tetragonal Ag2CuAl (P4/mmm), on the lattice of Ni2CuAl; HSE06; bulk modulus B0: 431 GPa
orthorhombic ordered Mg0.25Cd0.25Hg0.5S (Pmm2); r²SCAN; bulk modulus B0: 59 GPa
trigonal MgCdZn4Te6 (P3m1); SevenNet-l3i5 (machine-learned potential); bulk modulus B0: 40 GPa
tetragonal Al2SbBi (P-4m2); PET-OMAD-S (machine-learned potential); bulk modulus B0: 47 GPa